Calculated properties

| compound | space group | system | functional | formation energy [eV] |
|---|---|---|---|---|
| C1 Hf2 Zn1 | R-3m, No. 166 | neutral Hf-site vacancy, 28-site supercell, all Δμ = 0 relative to the elemental phases | DFT-PBEsol | 5.13 |